1. Al2W2O7 (C2/m, #12), on the lattice of Al2Hf2O7: DFT (r2SCAN) electronic density of states near the Fermi level (within about 0.4 eV) 0.492 states/eV per atom
2. YNi4B (P6/mmm, #191), +1% biaxial strain in the (0001) plane, other dimensions held: DFT (PBEsol) electronic density of states near the Fermi level (within about 0.4 eV) 0.598 states/eV per atom, strain-induced change in total energy 2.778 meV/atom, mean in-plane stress (negative in compression) 3.753 GPa
3. Ga2AlN2P (P63mc, #186), -3% uniaxial strain along [1-100]: rev-vdW-DF2 electronic density of states near the Fermi level (within about 0.4 eV) 0.070 states/eV per atom, strain-induced change in total energy 6.219 meV/atom, tension-positive uniaxial stress -4.929 GPa
4. Cu3AsS4 (Pmm2, #25): DFT (LDA) electronic density of states near the Fermi level (within about 0.4 eV) 0.484 states/eV per atom
5. CGe13Si2 (P3m1), +2% biaxial strain in the (0001) plane, other dimensions held: GFN1-xTB (tight binding) electronic density of states near the Fermi level (within about 0.4 eV) 0.140 states/eV per atom, strain-induced change in total energy 10.29 meV/atom, mean in-plane stress (negative in compression) 3.426 GPa
6. La3Sc3P2As3Sb (Cm): DFT (r2SCAN) electronic density of states near the Fermi level (within about 0.4 eV) 0.138 states/eV per atom
7. ordered Hf0.5Zr0.5In3 (I4mm, #107): DFT (PBEsol) electronic density of states near the Fermi level (within about 0.4 eV) 0.313 states/eV per atom, ΔE vs. P4/nmm order -0.239 meV/atom
8. beta-tin Si (I41/amd, #141): rev-vdW-DF2 electronic density of states near the Fermi level (within about 0.4 eV) 0.360 states/eV per atom, energy per atom referenced to the Pm-3m structure -48.26 meV/atom
9. Ti3WO8 (Immm, #71): mBEEF electronic density of states near the Fermi level (within about 0.4 eV) 0.377 states/eV per atom, spin polarization ratio near the Fermi energy 60.35 %, largest local magnetic moment (spin contribution) 0.932 Bohr magnetons
10. PuGe2 (C2/c): DFT (PBEsol) (remark: doubtful: the cell's symmetry or starting geometry may have kept it from a lower structure) electronic density of states near the Fermi level (within about 0.4 eV) 2.082 states/eV per atom
11. C12Br8N4S2 (C2/m, #12): SOGGA electronic density of states near the Fermi level (within about 0.4 eV) 0.248 states/eV per atom
12. IrCu11 (P-62m), +1.5% biaxial strain in the (11-20) plane: DFT (PBEsol) electronic density of states near the Fermi level (within about 0.4 eV) 0.434 states/eV per atom, strain-induced change in total energy 3.476 meV/atom, mean in-plane stress (negative in compression) 3.505 GPa
13. SnTe2 (Pa-3, #205): SG4 (remark: doubtful) electronic density of states near the Fermi level (within about 0.4 eV) 0.579 states/eV per atom
14. Co3PtPd (R3m, #160), spins ferromagnetic: r2SCAN+rVV10 electronic density of states near the Fermi level (within about 0.4 eV) 0.901 states/eV per atom, spin polarization ratio near the Fermi energy -67.30 %, largest local magnetic moment (spin contribution) 2.098 Bohr magnetons
15. MoTi3NiSi7 (Pmm2, #25), on the lattice of MoCo3NiSi7: DFT (PBEsol) electronic density of states near the Fermi level (within about 0.4 eV) 0.491 states/eV per atom
16. Mg2NCl (P-6m2, #187): rev-vdW-DF2 electronic density of states near the Fermi level (within about 0.4 eV) 0.723 states/eV per atom
17. CrWN2 (Cm, #8): DFT (r2SCAN) electronic density of states near the Fermi level (within about 0.4 eV) 0.360 states/eV per atom, largest local magnetic moment (spin contribution) 2.903 Bohr magnetons
18. AgZr3C2 (P63/mmc, #194), on the lattice of CdZr3C2: DFT (r2SCAN) electronic density of states near the Fermi level (within about 0.4 eV) 0.509 states/eV per atom
19. Ti8Si2C3N (Cm, #8): HSEsol electronic density of states near the Fermi level (within about 0.4 eV) 0.312 states/eV per atom
20. WTiO4 (I41md, #109), +0.8% biaxial strain in the (001) plane: DFT (r2SCAN) (remark: doubtful: the average over energy may be far from the value at the Fermi level itself, and can even change the other way) electronic density of states near the Fermi level (within about 0.4 eV) 0.503 states/eV per atom
21. AuCu3-type YTl3 (Pm-3m): r2SCAN-L electronic density of states near the Fermi level (within about 0.4 eV) 0.514 states/eV per atom
22. Yb3InN2 (P63/mmc, #194): DFT (PBEsol) electronic density of states near the Fermi level (within about 0.4 eV) 0.919 states/eV per atom
23. ScIn2SiS2 (C2/c, #15), at 1 GPa: SOGGA11 electronic density of states near the Fermi level (within about 0.4 eV) 0.338 states/eV per atom
24. Nb2Pt2Se5Te3 (P3m1, #156): HSE06+D3(BJ) (remark: doubtful: the average over energy may be far from the value at the Fermi level itself, and can even change the other way) electronic density of states near the Fermi level (within about 0.4 eV) 0.365 states/eV per atom
25. CoNi3Si8 (Cmmm), +2.25% biaxial strain in the (010) plane: LAK electronic density of states near the Fermi level (within about 0.4 eV) 0.163 states/eV per atom
26. CrPd6In (P4/mmm), +1% uniaxial strain along [100]: DFT (r2SCAN) electronic density of states near the Fermi level (within about 0.4 eV) 0.818 states/eV per atom, largest local magnetic moment (spin contribution) 3.390 Bohr magnetons
27. NbSe2 (P63/mmc, #194): LDA (VWN) electronic density of states near the Fermi level (within about 0.4 eV) 0.631 states/eV per atom
28. MnFeSn (Pnma): hybrid DFT (HSE06) electronic density of states near the Fermi level (within about 0.4 eV) 0.272 states/eV per atom, spin polarization ratio near the Fermi energy -11.33 %, largest local magnetic moment (spin contribution) 4.107 Bohr magnetons
29. Y5Ti3N8 (I4/mmm, #139), C2/m order with 58% unlike pairs: TM electronic density of states near the Fermi level (within about 0.4 eV) 0.277 states/eV per atom
30. Sn3Hg3S2Te4 (Pm, #6): MS-PBEl electronic density of states near the Fermi level (within about 0.4 eV) 0.290 states/eV per atom
31. Ta6Al7 (R-3m, #166): optPBE-vdW electronic density of states near the Fermi level (within about 0.4 eV) 0.608 states/eV per atom
32. Pb2CuFeO3S (P4/nmm, #129): DFT (r2SCAN) electronic density of states near the Fermi level (within about 0.4 eV) 0.322 states/eV per atom, spin polarization ratio near the Fermi energy -56.08 %, largest local magnetic moment (spin contribution) 3.886 Bohr magnetons